At the GGA-PBEsol level, Sb at the Te position (site 1 of 3) in triclinic Hg₆SSe₂Te₃ in P1 (sublattice concentration 1/9) shows a calculated highest occupied to lowest unoccupied eigenvalue gap of 0.000 eV.
At the SevenNet-0+D3(BJ) (machine-learned potential) level, tetragonal CdHgSe₄Zn₂ in I4̄2m shows an E_form of -0.51 eV atom⁻¹.
At the r²SCAN level, Co substituting for Fe (10-fold site) in Fe6B2Si in Immm (1 in 24) shows a lattice parameter a of 6.685 Å, a unit cell dimension b of 6.861 Å, a cell parameter along the c axis of 7.813 Å, an avg. dopant–NN distance (10 neighbors) of 2.415 Å and a change in average atomic volume of -0.296 %.
According to SOGGA, trigonal F₆HgRbSc in P312 has a second-order elastic constant C13 of 18.22 GPa, a second-order elastic constant C33 of 22.76 GPa, a second-order elastic constant C44 of 10.70 GPa and a VRH Poisson's ratio of 0.345.
At the HSE level, orthorhombic CaMg₃O₄ in Pmmm shows a lattice parameter a of 3.066 Å, a unit cell dimension b of 4.422 Å and a cell parameter along the c axis of 6.193 Å.
At the optB88-vdW level, Ta substituting for Sc in ScNiZn4 in Pmma (1 in 4) shows an electronic density of states near the Fermi level (within about 0.4 eV) of 0.469 states/eV per atom.
According to LDA, tetragonal Al₂CaZn₂ in P4/nmm has an electronic density of states near the Fermi level (within about 0.4 eV) of 0.340 states/eV per atom.
At the r²SCAN+D3(BJ) level, K at the Sr position in cubic CsF₃Sr in Pm3̄m (sublattice concentration 1/8) shows a substitution energy E_sub of 7.37 eV.
At the HSE level, trigonal CGa₂NSc₄ in P3̄m1 shows an electronic density of states near the Fermi level (within about 0.4 eV) of 0.296 states/eV per atom.
At the HSE level, the tetragonal Al₅Co₂Ni₂Rh(101) surface in P4/mmm (5.6 Å thick) shows a magnetic moment per atom of 0.33 μ_B/atom.
According to DD-r²SCANH, Mo at the Mg position in tetragonal As₂GeMg in I4̄2d (sublattice concentration 1/8) has a calculated highest occupied to lowest unoccupied eigenvalue gap of 0.826 eV.
At the GGA-PBEsol level, the neutral Ca vacancy in monoclinic AuCaPd in C2/m (vs. pure elements, 36 atoms/cell) shows an energy of formation of 1.85 eV.